Calculated properties

According to PBEsol on HSE06 geometries, Ba on Hf's site in monoclinic HfO2 (P21/c) (charge -1, spin 1/2, about C1 symmetry, nucleus: Ba with 8 O at 2.38 to 3.27 Å, part of the defect, 4.43 Å from the atom with the most spin) (remark: this charge is never the stable one) has a ¹³⁷Ba nuclear quadrupole coupling constant of -117 MHz and a spin-up minus spin-down electron count in the atom's Voronoi cell of 0.027 electrons.